zinc-blende GaAs, Si at the As position, q = -1, point group Td by r2SCAN → mean distance from Si to 4 Ga neighbours (for the defect's Si, 64-site cell, one k-point) 2.372 Å, net spin moment 0 μB
wurtzite GaN (P6_3mc, hexagonal), Si at the N position, -1 charge state, C_3v configuration by PBEsol at r2SCAN's lattice → mean distance from Si to 4 Ga neighbours (for the defect's Si) 2.197 Å